First-principles data

famatinite Cu₃S₄Sb, tantalum substituting for antimony (Ta_{Sb}), 1 in every 4 substituted
functional: SOGGA11
near-Fermi-level density of states (DOS, window half-width ≈ 0.4 eV): 0.298 states/eV per atom

Ta2NbMo5 (I4/mmm), Hf substituting for Nb, 1 in 4
functional: HSEsol
near-Fermi-level density of states (DOS, window half-width ≈ 0.4 eV): 0.489 states/eV per atom